Simulation summary

When V₆FeRu [Cmmm] is calculated with r²SCAN, the imaginary part of the interband dielectric function at 0.5 eV is 103, the imaginary part of the interband dielectric function at 0.75 eV is 67, the imaginary part of the interband dielectric function at 1 eV is 55, the imaginary part of the interband dielectric function at 1.25 eV is 47, the imaginary part of the interband dielectric function at 1.5 eV is 42 and the imaginary part of the interband dielectric function at 2 eV is 32.
We ran r²SCAN on Ni₅IrZn₆ [Cmmm] and found that its imaginary part of the interband dielectric function at 3 eV is 7.7 and its imaginary part of the interband dielectric function at 5 eV is 9.4.
We ran r²SCAN on CaZn₃Al₂ [P6/mmm] and found that its imaginary part of the interband dielectric function at 3 eV is 15 and its imaginary part of the interband dielectric function at 5 eV is 4.7.
We ran r²SCAN on BaAu₂Sn [R3̄m] and found that its imaginary part of the interband dielectric function at 0.5 eV is 37, its imaginary part of the interband dielectric function at 0.75 eV is 40, its imaginary part of the interband dielectric function at 1 eV is 33, its imaginary part of the interband dielectric function at 1.25 eV is 14, its imaginary part of the interband dielectric function at 1.5 eV is 9.2 and its imaginary part of the interband dielectric function at 2 eV is 5.6.
We ran r²SCAN on HfAgAu [I4mm] and found that its imaginary part of the interband dielectric function at 3 eV is 12 and its imaginary part of the interband dielectric function at 5 eV is 11.
When CaMg₂Au₄Ga [R3̄m] is calculated with r²SCAN, the imaginary part of the interband dielectric function at 3 eV is 7.3 and the imaginary part of the interband dielectric function at 5 eV is 4.2.
When MgZr₂C [R3̄m] is calculated with r²SCAN, the imaginary part of the interband dielectric function at 0.5 eV is 20, the imaginary part of the interband dielectric function at 0.75 eV is 33, the imaginary part of the interband dielectric function at 1 eV is 44, the imaginary part of the interband dielectric function at 1.25 eV is 23, the imaginary part of the interband dielectric function at 1.5 eV is 21 and the imaginary part of the interband dielectric function at 2 eV is 19.
We ran r²SCAN on SrIrO₃ [C2/c] and found that its imaginary part of the interband dielectric function at 3 eV is 0.48 and its imaginary part of the interband dielectric function at 5 eV is 2.0.